* F7PSi (P1), (110)-oriented surface: r²SCAN+rVV10 surface energy 0.10 J/m²